Calculated properties

At the HSEsol level, a sheet of Nb2 O11 W2 in R3̄m (layer count 2) shows an ionization potential (IP) of 10.1 eV.